* Gd3ScC (space group Pm-3m): DFT-r2SCAN lowest optical phonon at the zone centre (negative if imaginary) 87.53 cm⁻¹
* Pb4GeSn3 (space group Amm2), -1.6% biaxial strain in the (010) plane: DFT-r2SCAN lowest optical phonon at the zone centre (negative if imaginary) 10.46 cm⁻¹
* Lu2IrNi3 (space group R-3m), cell parameters taken from Sc2IrNi3: SevenNet-0 (machine-learned potential) lowest optical phonon at the zone centre (negative if imaginary) 62.37 cm⁻¹
* MgHfN2 (space group I4_1/amd): WC lowest optical phonon at the zone centre (negative if imaginary) 130.1 cm⁻¹
* Mg2ZnAs2 (space group P3m1), -1.5% isotropic strain within the (0001) plane: DFT-PBEsol lowest optical phonon at the zone centre (negative if imaginary) 94.32 cm⁻¹, mean lattice thermal conductivity at 300 K 2.283 W/(m K), lattice thermal conductivity across the c axis at 300 K 2.639 W/(m K), lattice thermal conductivity along the c axis at 300 K 1.571 W/(m K), mean lattice thermal conductivity at 300 K with a single isotope of each element 2.308 W/(m K)
* BaLa2Co (space group R3m): HSE12s lowest optical phonon at the zone centre (negative if imaginary) 25.72 cm⁻¹
* PtNi2Si4 (space group R-3m): DFT-HSE06 lowest optical phonon at the zone centre (negative if imaginary) 72.49 cm⁻¹
* Cs2Li4Br5Cl (space group I-42m), under +3.6% shear between [100] and [001]: DFT-PBEsol lowest optical phonon at the zone centre (negative if imaginary) 45.33 cm⁻¹, mean electronic relative permittivity 2.978, long-wavelength refractive index (mean over directions) 1.726
* MgHfF6 (space group R-3), cell parameters taken from MgTiF6: revPBE0+SOC lowest optical phonon at the zone centre (negative if imaginary) 73.85 cm⁻¹
* WTaGe2Si2 (space group Cm): DFT-PBEsol lowest optical phonon at the zone centre (negative if imaginary) 134.9 cm⁻¹, electron-phonon coupling constant λ 0.235, electrons' mean free path at 300 K 12.62 nm
* AgHSe (space group Aem2): HSE06+D3(BJ) (remark: doubtful: it relaxed to a cell whose proportions differ from the given one's by over 8%) lowest optical phonon at the zone centre (negative if imaginary) 42.40 cm⁻¹
* MgZn5CdO7 (space group Cm): DFT-r2SCAN lowest optical phonon at the zone centre (negative if imaginary) 49.33 cm⁻¹